First-principles data

Al12EuTl16 [I-43m] was studied in PBE+U, where its ΔH_f equals 0.2 eV/atom.
Within r2SCAN, Re2AgGa [P4/mmm] is found to have a ΔH_f of 0.7 eV/atom.